{"formula": "InGaZnO4 quenched into the amorphous state at 270 K ps⁻¹", "case": "O atom (bonded to 2 In and 1 Ga; 2.99 Å from the defect) at interstitial H (charge +1; as a hydroxyl; nearest metals Zn at 2.5 Å, Ga at 2.6 Å, In at 2.6 Å, Zn at 2.9 Å and In at 3.1 Å)", "xc": "LAK on r²SCAN geometries", "remark": "such values missed their lab check; a learned potential made the glass", "¹⁷O NMR quadrupolar coupling parameter C_Q [MHz]": 5.05}